Computed values

With r2SCAN on r2SCAN+rVV10 geometries, we obtain for a surface Hf atom (bonded to 3 O and 4 F, and to O of the adsorbate; 2.1 Å below the adsorbate-free surface's top heavy atom) beside intact adsorbed CoCp(CO)2 on fluorinated monoclinic HfO2(-111), with 18.3 F per nm² (coverage 0.76 per nm²) (remark: the surface is metastable, as it has a lower form; a bond of the surface opens) a ground-state q_Bader(Hf) of 2.72 e.